Pca2_1 HfO₂ (100) slab in vacuum (6 cation layers), polar axis c, 1×2 cell, bare, doped with 2 La for Hf and 1 O vacancy per 51 Å² cell, dopants in the second cation layer by PBEsol on r2SCAN+rVV10 geometries (remark: not checked against measurements; includes a move of the O vacancy to the surface) => reaction energy for La doping that consumes hexagonal La₂O₃ and yields monoclinic HfO₂ 0.395 eV per La, doping-induced change in the vacuum level difference (dopant-side surface minus opposite surface) -0.09 eV